{"formula": "MgBeSn2P4", "sg": "I-4", "case": "(101) surface", "xc": "DFT-r2SCAN", "surface energy [J m-2]": 0.79}
{"formula": "cubic Lu2MgTe4 (lutetium magnesium telluride)", "sg": "Fd-3m", "xc": "DFT-HSE06", "theoretical band gap [eV]": 1.36}
{"formula": "Heusler Co2ZrSn(210) surface", "sg": "Fm-3m", "xc": "DFT-r2SCAN", "surface energy [J m-2]": 2.14}
{"formula": "cubic intermetallic CeMgNi4", "sg": "F-43m", "xc": "DFT-r2SCAN", "volume per atom [Å³ per atom]": 14.1}
{"formula": "orthorhombic SrSnN2 (strontium tin nitride)", "sg": "Pna2_1", "xc": "the study of doping limits (r2SCAN, against HSE06's band edges)", "n-type Fermi-level limit below E_C [eV]": -0.56, "p-type pinning level E_pin − E_VBM [eV]": 0.94}
{"formula": "antifluorite K2O(110) surface", "xc": "DFT-r2SCAN", "surface energy [J m-2]": 0.33}
{"formula": "hexagonal intermetallic AgCd3(0001) surface", "sg": "P-6m2", "xc": "DFT-r2SCAN", "E_ad of H using r²SCAN [eV]": 0.55, "E_ad of S using r²SCAN [eV]": -0.77, "r2SCAN-calculated ΔΔE_ads(H − S) [eV]": 1.32}
{"formula": "tetragonal AgPS(130) surface", "sg": "I-4", "xc": "r2SCAN+rVV10", "surface energy [J m-2]": 0.28}